First-principles data

At the DFT-r2SCAN level, Na$_{2}$AsPS$_{4}$ (P1) shows an avg. distance from P to its 3 NNs of 2.145 angstrom.
At the DFT-PBEsol level, KNaLi$_{2}$Be$_{4}$SbP$_{3}$ (Cm) shows an avg. distance from P to its 3 NNs of 2.197 angstrom and an avg. distance from Sb to its 3 NNs of 2.397 angstrom.
According to DFT-HSE06, Rb$_{2}$Cs$_{2}$Zn$_{4}$AsP$_{3}$ (Cm) has an avg. distance from P to its 3 NNs of 2.388 angstrom and an avg. distance from As to its 3 NNs of 2.442 angstrom.
According to DFT-r2SCAN, Ba3Hf3Sb5P (Cm) has an avg. distance from P to its 3 NNs of 2.672 angstrom and an avg. distance from Sb to its 3 NNs of 2.969 angstrom.